M08-HX run on otavite (CdCO3) [R-3c], pressure: 1.5 GPa finished: theoretical bandgap = 8.2 eV
r2SCAN run on orthorhombic Y2RuSi [Amm2] finished: volume per atom = 22 Å^3/atom
r2SCAN run on monoclinic Tl2TiBr6 [C2/m] (remark: without LO-TO splitting) finished: ω_max(Γ) = 250 1/cm
r2SCAN+rVV10 run on Hf3SeS [Cmcm] finished: E_form = -1.2 eV per atom